Calculated properties

Compound	Space group	Theory	Electron effective mass [m_e]
Al₃In₅O₁₂	P1	GGA-PBE	0.21